Calculated properties

Formula; Symmetry; Case; Method; Remark; Result
cubic TiMnPtAl intermetallic; F-43m; (1 1 0) surface plane, 4.2-Å-thick slab; hybrid DFT (HSE06); doubtful; largest spin moment on one atom 4.103 μB
YZnPS; -; neutral P-on-S antisite in a sheet, 32-atom cell; r2SCAN+D3(BJ); doubtful: differences from other cells or methods may come from unequal k-meshes, smearings or other settings; largest spin moment on one atom 0.442 μB
rhombohedral magnesium cobalt oxide (MgCoO3); R-3; -; SCAN+rVV10; -; largest spin moment on one atom 0.599 μB
triclinic NiO2Te; P1; -; DFT (r2SCAN); -; largest spin moment on one atom 1.399 μB
cubic cesium silver iron chloride (Cs2AgFeCl6); Fm-3m; (1 1 0) surface plane, 14.3-Å-thick slab; r2SCAN+rVV10; not the ground state; largest spin moment on one atom 4.027 μB
tetragonal KLaNaO5Ta; P4/nmm; Mo atom occupying a Ta lattice site, 1/4 substitution; DFT (r2SCAN); doubtful: two programs disagree under PBEsol; largest spin moment on one atom 0.516 μB
trigonal MoNb2Se4Te2; P3m1; -; hybrid DFT (HSE06); -; largest spin moment on one atom 0.726 μB
double perovskite Cl6Cs2NaTb; -; -; DFT (r2SCAN); -; largest spin moment on one atom 5.807 μB
Cu3NiV4O14; P1; -; DFT-PBEsol; doubtful: the cell isn't fully relaxed; "largest spin moment on one atom 1.441 μB; energy of mixing from Cu2V2O7 and Ni2V2O7 in the C2/c structure -2.191 meV/atom"
rhombohedral sodium aluminum nitride (NaAl23N24); R3; -; DFT (LDA); -; largest spin moment on one atom 0.526 μB
Ba2SrO3; Fddd; N substituting for O (site 1 of 2), 1 in 12; DFT-PBEsol; doubtful: differences from other cells or methods may come from unequal k-meshes, smearings or other settings; largest spin moment on one atom 0.775 μB
cubic cobalt indium nitride (Co3InN); Pm-3m; -; hybrid DFT (HSE06); -; largest spin moment on one atom 1.155 μB
trigonal Ti3IrCo2 intermetallic; P-3m1; (10-10) surface plane, 7.3-Å-thick slab; DFT-PBEsol; doubtful; largest spin moment on one atom 0.119 μB
rhombohedral FeHfLiO6Ti; R3; -; TASK; -; largest spin moment on one atom 4.225 μB
cubic lanthanum chromium fluoride (LaCrF6); Fm-3m; (0 0 1) surface plane, 12.6-Å-thick slab; TASK; -; largest spin moment on one atom 3.010 μB
tetragonal lanthanum cobalt antimonide (LaCoSb2); P4/nmm; (1 0 0) surface plane, 6.5-Å-thick slab; PBEsol+SOC; -; "largest spin moment on one atom 1.204 μB; largest orbital moment on one atom, in size 0.101 μB"